* the gas-phase reaction Hf(OH)(OMe)3 → Hf(OMe)3 + OH: a collision-limit estimate on r2SCAN-D4//PBE0-D3(BJ) (remark: not checked against measurements) log10 of the upper-bound first-order rate constant (s⁻¹) in the high-pressure limit at 200 °C -39.8, log10 of the upper-bound first-order rate constant (s⁻¹) in the high-pressure limit at 300 °C -29.8, log10 of the upper-bound first-order rate constant (s⁻¹) in the high-pressure limit at 400 °C -22.7
* gas-phase reaction ZrCpF3 → ZrCpF2 + F: a collision-limit estimate on PBE0-D3(BJ) (remark: not checked against measurements) log10 of the upper-bound first-order rate constant (s⁻¹) in the high-pressure limit at 200 °C -50.3, log10 of the upper-bound first-order rate constant (s⁻¹) in the high-pressure limit at 300 °C -38.6, log10 of the upper-bound first-order rate constant (s⁻¹) in the high-pressure limit at 400 °C -30.4
* gas-phase reaction Pt(C5Me5)Me3 → PtMe3 + C5Me5: a collision-limit estimate on r2SCAN-D4//PBE0-D3(BJ) (remark: not checked against measurements) log10 of the upper-bound first-order rate constant (s⁻¹) in the high-pressure limit at 200 °C -9.9, log10 of the upper-bound first-order rate constant (s⁻¹) in the high-pressure limit at 300 °C -4.5, log10 of the upper-bound first-order rate constant (s⁻¹) in the high-pressure limit at 400 °C -0.8
* gas-phase reaction GaCl2(O2CH) → GaCl2 + O2CH: a collision-limit estimate on CCSD(T)//PBE0-D3(BJ) (remark: not checked against measurements; a large T1 diagnostic; the program warned about an electronic state) log10 of the upper-bound first-order rate constant (s⁻¹) in the high-pressure limit at 200 °C -30.7, log10 of the upper-bound first-order rate constant (s⁻¹) in the high-pressure limit at 300 °C -22.0, log10 of the upper-bound first-order rate constant (s⁻¹) in the high-pressure limit at 400 °C -15.8